Calculated properties

compound	space group	case	method	remark	result
palladium selenite (PdSeO3)	-	neutral vacancy on the palladium sublattice (V_{Pd}) in a sheet, supercell size: 40 atoms	BLYP	doubtful: the moment doesn't fit the electron count, so bands are partly filled on this k-mesh	theoretical widest gap in the density of states around E_F 0.861 eV; theoretical electronic gap between occupied and empty levels 0.000 eV
FeBaO6I	P312, no. 149	-	HSE12s	not the ground state	net spin moment 0.56 μB per atom
scheelite-type calcium molybdate(101)	-	14.2 Å thick layer	HISS	-	electron affinity (EA) 2.01 eV
Ca2IrNi4Sb3	C222	Ag substituting for Ni (site 3 of 3), 1 in 12	SCAN+rVV10	doubtful: it includes the strain energy of another functional's geometry	substitution energy E_sub 0.83 eV
Hf2O	-	(001) thin film, film thickness ~8 Å	DFT-HSE06	-	theoretical E_g 0.00 eV
Al3Au4(110)	I4/mmm, no. 139	9.8 Å thick layer	DFT-HSE06	-	theoretical E_g 0.00 eV
Fe6ScGe4(0001)	R-3m, no. 166	13.1 Å thick layer	PET-OMat-S (machine-learned potential)	not the ground state	γ_surf 1.32 J m⁻²
MgZn4S4Te	R3m	(11-20) surface, 7.9 Å film	DFT-HSE06	-	γ_surf 0.32 J m⁻²
Cu4ScLa(10-10)	P6/mmm, no. 191	7.3 Å thick layer	PET-OMAD-S (machine-learned potential)	-	γ_surf 1.30 J m⁻²
Al4Cu	R-3m, no. 166	-	DFT-r2SCAN	-	average volume per atom 14.9 Å3/atom
Zr2HfS3Te3	P1, no. 1	-	r²SCAN+D3(BJ)	doubtful: it includes the strain energy of another functional's geometry	E_f -1.43 eV/atom
Hf2NbAg	P4/mmm	(110) surface, 7.1 Å film	DFT-PBEsol	-	γ_surf 1.98 J m⁻²